DFT results

According to DFT-HSE06, Hf_Mg in magnesium zinc selenide (MgZn3Se4) [#215] (atomically ordered alloy) (remark: a further charge may be stable) has a highest stable charge of 2 e and a lowest stable charge of 0.00 e.
According to DD-RSH-CAM, Pd_Zr in hafnium zirconium oxide (HfZrO4) [#2] (atomically ordered alloy) (remark: a further charge may be stable) has a highest stable charge of 0.00 e and a lowest stable charge of -4 e.
At the r2SCAN with HSE06 band edges level, Bi_In in indium aluminum phosphide (InAl3P4) [#215] (atomically ordered alloy) shows a highest stable charge of 2 e and a lowest stable charge of 0.00 e.
At the DD-RSH-CAM level, Sr on In's site in InAl3As4 [P-43m] (an ordered alloy) (remark: this method missed its lab check) shows a highest stable charge of 1 e and a lowest stable charge of -1 e.